| crystal | system | method | remark | A_iso(²⁹Si) [MHz] | ²⁹Si anisotropic HFCC A_aniso (A∥ = A_iso + 2A_aniso) [MHz] |
|---|---|---|---|---|---|
| beta-silicon carbide | B substituting for Si complexed with B substituting for Si, 3C polytype, charge -1, spin 1/2, about Cs symmetry, nucleus: Si with 4 C at 1.88 to 1.90 Å, 4.92 Å from the atom with the most spin, mean of 2 alike | DFT-HSE06 | the isotropic part lacks core polarization | -9.89 | -2.18 |
| silicon-I | substitutional Au atom complexed with a substitutional Ge atom, charge +1, spin 1, about Cs symmetry, nucleus: Si with 4 Si at 2.35 to 2.36 Å, 5.94 Å from the atom with the most spin, mean of 4 alike | r²SCAN on HSE06 geometries | the ground state is unsure; the isotropic part lacks core polarization | -10.4 | -2.30 |